Simulation summary

crystal	space group	case	method	remark	result
RhSi (rhodium silicide)	Pnma	Nb hopping between interstitial positions, axes b < a < c	RPBE on r2SCAN geometries	not checked against measurements	migration barrier (along [010]) 1.15 eV; migration barrier (in all three dimensions) 1.56 eV; solution energy at the highest saddle (against bulk Nb) 4.59 eV; energy of the true interstitial above the lowest form, where it takes a host atom's site 0.62 eV; migration barrier as a true interstitial, never resting on a host atom's site 0.53 eV
intermetallic ScAl	Pm$\bar{3}$m	Ir diffusion via vacancies, on Sc's site, paired with a vacancy of Sc	optB86b-vdW on r2SCAN geometries	not checked against measurements; a lower resting form in this method isn't counted; activation energies built on it missed their lab check	migration barrier (in all three dimensions) 1.21 eV; top of the highest hop in which the guest moves (above the lowest guest-vacancy pair) 1.21 eV
TiC (titanium carbide)	Fm$\bar{3}$m	Hf diffusion via vacancies, on Ti's site, paired with a vacancy of Ti	PBEsol on r2SCAN geometries	not checked against measurements; a lower path may be missing; activation energies built on it missed their lab check	migration barrier (in all three dimensions) 6.33 eV; top of the highest hop in which the guest moves (above the lowest guest-vacancy pair) 6.07 eV
intermetallic Mo$_3$Al	Pm$\bar{3}$n	Co diffusion via vacancies, on Mo's site, paired with a vacancy of Mo	r2SCAN	not checked against measurements; an upper bound; activation energies built on it missed their lab check	migration barrier (along [001]) 3.04 eV; upper bound on the migration barrier (in all three dimensions) 3.11 eV; top of the highest hop in which the guest moves (above the lowest guest-vacancy pair) 2.13 eV
diffusion of the pair of substitutional S and a vacancy on Al sites along the coincidence interface of Al3Sc(111) with N-terminated wurtzite AlN(000-1)	-	matched at 4:13 surface cells, rotated by 13.9°, AlN strained by 3.2% and 3.2%	PBEsol	the same calculation in r2SCAN missed its lab check; an idealized interface	migration barrier (along [10-1]) 2.09 eV; migration barrier (along [-12-1]) 2.09 eV; migration barrier in the easiest direction minus the bulk's 0.74 eV; migration barrier in the easiest direction minus the bulk's, plus the segregation energy -1.43 eV
HfC	Fm-3m	Pd migration by the vacancy mechanism, on Hf's site, paired with a vacancy of Hf	optB86b-vdW on r2SCAN geometries	not checked against measurements; a lower path may be missing; activation energies built on it missed their lab check	migration barrier (in all three dimensions) 5.57 eV; top of the highest hop in which the guest moves (above the lowest guest-vacancy pair) 3.79 eV
diffusion of the pair of substitutional S and a vacancy on Al sites along the coincidence interface of Al3Sc(111) with Ti(0001)	-	matched at 1:4 surface cells, rotated by 0°, Ti strained by -1.6% and -1.6%	RPBE	the same calculation in r2SCAN missed its lab check; an idealized interface	migration barrier (along [10-1]) 1.27 eV; migration barrier (along [-12-1]) 1.27 eV; migration barrier in the easiest direction minus the bulk's 0.04 eV; migration barrier in the easiest direction minus the bulk's, plus the segregation energy -0.71 eV
rhombohedral perovskite AlLaO$_3$	-	Ag hopping between interstitial positions, path: the lowest for long-range travel, charge +2	PBEsol	not checked against measurements	migration barrier 1.88 eV
diffusion of the pair of substitutional Pd and a vacancy on Ni sites along the Σ5 (310)[001] symmetric tilt grain boundary in CsCl-type NiAl	-	-	r2SCAN	not checked against measurements; a path might leave an antisite behind; a lower path may exist	migration barrier (along [1-30]) 3.32 eV; migration barrier in the easiest direction minus the bulk's -0.83 eV; migration barrier in the easiest direction minus the bulk's, plus the segregation energy -1.60 eV
zinc-blende SZn	F$\bar{4}$3m	N hopping between interstitial positions, path: the lowest for long-range travel, charge -1	HSE06	not checked against measurements	migration barrier 1.67 eV
Zr	P6$_3$/mmc	Be diffusion via vacancies, on Zr's site, paired with a vacancy of Zr	optB86b-vdW on r2SCAN geometries	not checked against measurements	migration barrier (within the (001) plane) 0.94 eV; upper bound on the migration barrier (in all three dimensions) 0.97 eV; top of the highest hop in which the guest moves (above the lowest guest-vacancy pair) 0.94 eV; solute-vacancy binding energy (positive if they attract) 0.01 eV
diffusion of the Cu vacancy along the coincidence interface of Al-terminated θ-CuAl2(001) with Ta-terminated WC-type TaN(0001)	-	matched at 3:15 surface cells, rotated by 15°, TaN strained by 0.1% and -3.7%	r2SCAN	this method missed its lab check; an idealized interface	migration barrier (along [010]) 1.17 eV; migration barrier (along [-100]) 1.17 eV; migration barrier in the easiest direction minus the bulk's 0.34 eV; migration barrier in the easiest direction minus the bulk's, plus the segregation energy -0.36 eV
diffusion of the pair of substitutional Ta and a vacancy on Si sites along the coincidence interface of tetragonal MoSi2(110) with Ti-terminated TiN(111)	-	matched at 4:9 surface cells, rotated by 0.1°, TiN strained by 0.9% and 0.6%	PBEsol	the same calculation in r2SCAN missed its lab check; an idealized interface	migration barrier (along [-111]) 2.11 eV; migration barrier (in the plane, perpendicular to [-111]) 2.11 eV; migration barrier in the easiest direction minus the bulk's 0.87 eV
diffusion of the interstitial O along the Σ3 (111)[1-10] symmetric tilt grain boundary in fluorite NiSi2	-	-	r2SCAN	not checked against measurements	migration barrier (along [1-10]) 1.80 eV; migration barrier (along [11-2]) 1.80 eV; migration barrier in the easiest direction minus the bulk's 0.84 eV; migration barrier in the easiest direction minus the bulk's, plus the segregation energy -0.87 eV
TaSi$_2$ (tantalum silicide)	P6$_2$22	K diffusion via vacancies, on Si's site, paired with a vacancy of Si	PBEsol on r2SCAN geometries	not checked against measurements; activation energies built on it missed their lab check	migration barrier (along [001]) 2.60 eV; upper bound on the migration barrier (in all three dimensions) 2.71 eV; top of the highest hop in which the guest moves (above the lowest guest-vacancy pair) 2.35 eV
TaN (tantalum nitride)	P$\bar{6}$2m	Cu diffusion via vacancies, on Ta's site, paired with a vacancy of Ta	PBEsol on r2SCAN geometries	not checked against measurements; activation energies built on it missed their lab check	migration barrier (along [001]) 3.83 eV; upper bound on the migration barrier (within the (001) plane) 4.35 eV; upper bound on the migration barrier (in all three dimensions) 4.56 eV; top of the highest hop in which the guest moves (above the lowest guest-vacancy pair) 0.65 eV
VN (vanadium nitride)	P$\bar{6}$m2	Mo hopping between interstitial positions	r2SCAN	not checked against measurements; a lower path may be missing	migration barrier (within the (001) plane) 2.43 eV; upper bound on the migration barrier (in all three dimensions) 3.18 eV; solution energy at the highest saddle (against bulk Mo) 13.15 eV; migration barrier as a true interstitial, never resting on a host atom's site 1.58 eV
WC (tungsten carbide)	P$\bar{6}$m2	Os diffusion via vacancies, on C's site, paired with a vacancy of C	r2SCAN	not checked against measurements; an upper bound; activation energies built on it missed their lab check	migration barrier (within the (001) plane) 4.06 eV; upper bound on the migration barrier (in all three dimensions) 5.11 eV; top of the highest hop in which the guest moves (above the lowest guest-vacancy pair) 3.74 eV
B1 MgO	-	O-vacancy-assisted migration of O-site F, path: the lowest for long-range travel, charge +3	r2SCAN	the pair may not be bound; not checked against measurements	migration barrier 1.62 eV; migration volume (positive if pressure raises the barrier) 5.9 Å³; slope of the migration barrier with tensile biaxial strain in the (001) plane (minimum over orientations) -90 meV/%; slope of the migration barrier with tensile biaxial strain in the (001) plane (maximum over orientations) -76 meV/%; slope of the migration barrier with tensile strain under uniaxial stress along [110] (minimum over orientations) -116 meV/%; slope of the migration barrier with tensile strain under uniaxial stress along [110] (maximum over orientations) 45 meV/%
TiSi$_2$ (titanium silicide)	Cmcm	Mg diffusion via vacancies, on Si's site, paired with a vacancy of Si, axes a < c < b	r2SCAN	not checked against measurements; activation energies built on it missed their lab check	migration barrier (along [100]) 0.71 eV; upper bound on the migration barrier (within the (010) plane) 0.76 eV; upper bound on the migration barrier (in all three dimensions) 1.96 eV; top of the highest hop in which the guest moves (above the lowest guest-vacancy pair) 0.05 eV
intermetallic IrAl	Pm$\bar{3}$m	Ni diffusion via vacancies, on Ir's site, paired with a vacancy of Ir	PBEsol on r2SCAN geometries	not checked against measurements; an upper bound; activation energies built on it missed their lab check	migration barrier (in all three dimensions) 4.38 eV; top of the highest hop in which the guest moves (above the lowest guest-vacancy pair) 2.45 eV
3C-GaP	-	Ga-vacancy-assisted migration of Ga-site Sn, path: the lowest for long-range travel, charge -2	HSE06	not checked against measurements	migration barrier 2.29 eV
ZrSi$_2$ (zirconium silicide)	Cmcm	Mg hopping between interstitial positions, axes c < a < b	optB86b-vdW on r2SCAN geometries	not checked against measurements	migration barrier (within the (010) plane) 1.24 eV; migration barrier (in all three dimensions) 1.96 eV; solution energy at the highest saddle (against bulk Mg) 4.48 eV
diffusion of the interstitial B along the (101)[010] symmetric tilt grain boundary in θ-CuAl2	-	-	r2SCAN	not checked against measurements; a lower structure of the clean boundary exists	migration barrier (along [010]) 1.20 eV; migration barrier (along [-101]) 1.20 eV; migration barrier in the easiest direction minus the bulk's 0.92 eV; migration barrier in the easiest direction minus the bulk's, plus the segregation energy 0.53 eV